- rhombohedral ordered Mg₀.₂Zn₀.₈O in R3m: PBEsol0 calculated bandgap 3.31 eV [experiment: Mg0.2Zn0.8O (alloy, wurtzite, P63mc): optical gap 3.75 eV (film, 300 K, nominal composition, Mg fraction 0.1725 by EDX, Tauc plot of absorption)]